DFT results

crystal, space group, system, theory, largest ratio of power factor to scattering time at room temperature [×10¹⁰ W/(m K² s)], largest ratio of power factor to scattering time at 600 K [×10¹⁰ W/(m K² s)], largest ratio of power factor to scattering time at 900 K [×10¹⁰ W/(m K² s)]
I-Cu2WSe4, -, electrons, HSE06 with spin–orbit coupling, 16, 32, 37
orthorhombic AgNbO(SeO3)2, "Cmcm, No. 63", electrons, r²SCAN with spin–orbit coupling, 15, 30, 45